1. Al<sub>3</sub>Nb in #139, platinum diffusion via vacancies, on Al's site, paired with a vacancy of Al: r2SCAN Pt magnetic moment at the saddle point 0.14 μ_B, defect relaxation volume in the saddle-point configuration 1.8 Å³, minimum Pt-Al distance at the transition state 2.42 angstrom, minimum Pt-Nb distance at the transition state 2.67 angstrom
2. AlV<sub>2</sub>C in #194, platinum diffusion via vacancies, on Al's site, paired with a vacancy of Al: r2SCAN Pt magnetic moment at the saddle point 0 μ_B, defect relaxation volume in the saddle-point configuration 1.7 Å³, minimum Pt-Al distance at the transition state 2.42 angstrom, minimum Pt-V distance at the transition state 2.48 angstrom
3. Ta<sub>2</sub>C in #164, platinum at the tantalum position: r2SCAN magnetic moment on the Pt atom 0 μ_B, Ω<sub>rel</sub> -1.9 Å³, shortest platinum-carbon distance 2.33 angstrom, shortest platinum-tantalum distance 2.91 angstrom